DFT results

According to GGA-PBEsol, Sn3MgC4N8 in R-3m, rhombohedral has an effective mass of electrons of 0.56 m_e.
According to r²SCAN, GaLuB2O6 in R-3, rhombohedral has an effective mass of electrons of 0.58 m_e.
At the MS2 level, NaLiSc2S4 in P3m1 (-3% biaxial strain in the (0001) plane) shows an effective mass of electrons of 0.74 m_e.
At the OFR2 level, the strontium lead telluride SrPb2Te3 in P-3m1, trigonal (using the SrSn2Te3 cell parameters) shows an effective mass of electrons of 0.19 m_e.
At the HSE06+D3 level, alpha-CF4 in C2/c (at 1 GPa) shows an effective mass of electrons of 0.66 m_e.
According to vdW-DF2, Li2HgSiSe4 in I-42m has an effective mass of electrons of 0.14 m_e.
At the r²SCAN level, ScPO4 in Cmcm, orthorhombic shows an effective mass of electrons of 1.34 m_e.
According to GGA-PBEsol, the silver yttrium fluoride AgYF4 in P4/mmm, tetragonal (using the AgSbF4 cell parameters) has an effective mass of electrons of 0.55 m_e.
At the WC level, ordered In0.8Ga0.2P0.8As0.2 in I-4m2, tetragonal shows an effective mass of electrons of 0.04 m_e.
At the SG4 level, MgCd3SeTe3 in R3m shows an effective mass of electrons of 0.09 m_e.
At the r²SCAN level, Sr3AsClBr2 in P4/mmm (+1% biaxial strain in the (001) plane) shows an effective mass of electrons of 0.41 m_e.
According to rVV10, C9H11ClN2O in P-1, triclinic (at a pressure of 0.5 GPa) (remark: doubtful) has an effective mass of electrons of 4.97 m_e.